Calculated properties

Q: What does vdW-DF3-opt1 give for SiGe (space group P3m1, trigonal)?
A: The volume is 21 Å³ per atom.

Q: What does AM05 give for Mn2FeIn (space group P4/mmm, tetragonal)?
A: The volume is 14 Å³ per atom.